Computed values

W2C in #162, +2% biaxial strain in the (11-20) plane / DFT-r2SCAN / refractive index at 589 nm: 3.405 / refractive index at 193 nm: 2.232
Fe3Ta2Zr in #123, no spin / TM / density of states within about 0.4 eV of the Fermi level: 1.084 states/eV per atom
Pb4Si3 in #160 / AM05 / density of states within about 0.4 eV of the Fermi level: 0.322 states/eV per atom
NiAgPt2Si4 in #6, -1.5% biaxial strain in the (001) plane / DFT-r2SCAN / density of states within about 0.2 eV of the Fermi level: 0.301 states/eV per atom / energy relative to the unstrained cell: 4.344 meV/atom / mean in-plane stress, positive in tension: -3.044 GPa